BaZrO3 (I4/mcm), substitutional Bi impurity at the Zr site, 1 of 8 replaced
functional: HSE06
calculated highest occupied to lowest unoccupied eigenvalue gap: 0.000 eV

NdRu4Sb12 (Im-3), neutral Sb-on-Ru antisite, 34-atom cell
functional: MVS
near-Fermi-level density of states (DOS, window half-width ≈ 0.4 eV): 0.293 states/eV per atom
spin polarization around the Fermi energy: 44.31 %
total magnetic moment per cell: 7.14 Bohr magnetons
maximum spin magnetic moment on a single atom: 3.447 Bohr magnetons

CaB2GeO6 (R-3), substitutional In impurity at the Ge site, 1 of 4 replaced
functional: HLE16
total magnetic moment per cell: 1.001 Bohr magnetons
maximum spin magnetic moment on a single atom: 0.087 Bohr magnetons

In2GeSTe2 (I4mm), (100) facet, slab thickness = 8.4 Å
functional: r2SCAN
conduction band minimum below the vacuum level: 4.4 eV

Fe2B (I4/mcm), Li substituting for Fe, 1 in 16
functional: PBEsol
a-axis length: 4.977 Å
unit-cell parameter c: 4.141 Å
average distance from the dopant site to its 15 nearest neighbors: 2.450 Å
lattice volume change on a per-atom basis: -0.635 %

scheelite-type LiBiF4, substitutional O impurity at the F site, 1 of 16 replaced
functional: r²SCAN+D4
total magnetic moment per cell: 1 Bohr magnetons
maximum spin magnetic moment on a single atom: 0.415 Bohr magnetons

NbVMo3 (Cmcm)
functional: r²SCAN+rVV10
formation energy: -0.1 eV per atom

NbCoGe (Pnma), (001) facet, slab thickness = 14.2 Å
functional: PBEsol
near-Fermi-level density of states (DOS, window half-width ≈ 0.2 eV): 0.855 states/eV per atom

Ni2CuSb (Fm-3m), neutral Cu vacancy, 32-atom cell
functional: r²SCAN+rVV10
near-Fermi-level density of states (DOS, window half-width ≈ 0.4 eV): 0.508 states/eV per atom

β-Zn3As2O6
functional: TM
conduction-band effective mass: 0.95 mₑ

ordered In0.6Ga0.4As0.2Sb0.8 (Cm)
functional: HISS
conduction-band effective mass: 0.03 mₑ

BiTe2 (C2/m), 2D form, number of layers: 1
functional: optB86b-vdW
VBM depth below vacuum: 5.0 eV

BaIr4Ge6 (I-42m)
functional: PBEsol
remark: doubtful: the cell is unstable against strain in DFT
c11: 265.6 GPa
c12: 73.66 GPa
c13: 93.87 GPa
c33: 306.3 GPa
c44: 86.17 GPa

CaLaAgTe3 (P21/m), (010) surface, 4.3 Å film
functional: TASK
VBM depth below vacuum: 5.6 eV

MgAg5Ga6 (C2/m), (010) facet, slab thickness = 4.4 Å
functional: r2SCAN
surface energy σ: 0.9 J/m2

MgRh2Zn2 (P4/mbm), (100) facet, slab thickness = 13.8 Å
functional: LDA
near-Fermi-level density of states (DOS, window half-width ≈ 0.2 eV): 0.465 states/eV per atom

Ca2MnTaO6 (P21/m)
functional: r2SCAN
maximum spin magnetic moment on a single atom: 3.721 Bohr magnetons

Mg2GaSbN4 (Pmn2_1), substitutional Pb impurity at the Ga site, 1 of 4 replaced
functional: r²SCAN+rVV10
substitution energy E_sub: 3.7 eV

Ca4YIn5 (P4/mmm), (110) surface, 8.0 Å film
functional: LDA
remark: doubtful: it includes the strain energy of another functional's geometry
surface energy σ: 0.9 J/m2

ZnIn2SnN4 (Pmm2)
functional: MACE-MPA-0 (machine-learned potential)
Voigt–Reuss–Hill shear modulus: 51.95 GPa
polycrystalline Young's modulus (Hill): 136.7 GPa
maximum phonon frequency at Γ (simulation cell): 606.6 1/cm
Poisson's ratio (Hill): 0.316
vL (polycrystal): 5.453 km/s
polycrystalline transverse sound velocity: 2.828 km/s

Y5Ir2Sb (Fmmm), neutral Sb vacancy, 32 atoms per supercell
functional: r2SCAN
near-Fermi-level density of states (DOS, window half-width ≈ 0.4 eV): 0.815 states/eV per atom

juangodoyite Na2CuC2O6, substitutional Li impurity at the Na site, 1 of 8 replaced
functional: r2SCAN
a-axis length: 5.564 Å
lattice parameter b: 8.063 Å
unit-cell parameter c: 6.145 Å
average distance from the dopant site to its 6 nearest neighbors: 2.293 Å
lattice volume change on a per-atom basis: -1.369 %

TaVFe4 (F-43m), substitutional Ni impurity at the Fe site, 1 of 16 replaced
functional: PBEsol
remark: doubtful
near-Fermi-level density of states (DOS, window half-width ≈ 0.4 eV): 1.343 states/eV per atom
spin polarization around the Fermi energy: -2.81 %
total magnetic moment per cell: 11.86 Bohr magnetons
maximum spin magnetic moment on a single atom: 1.178 Bohr magnetons

Ba3Ru2NiO9 (P-3m1), neutral Ba vacancy (site 2 of 2), 30 atoms per supercell
functional: optB88-vdW
remark: not the ground state; doubtful: the moment doesn't fit the electron count, so bands are partly filled on this k-mesh
total magnetic moment per cell: 4.471 Bohr magnetons
maximum spin magnetic moment on a single atom: 1.505 Bohr magnetons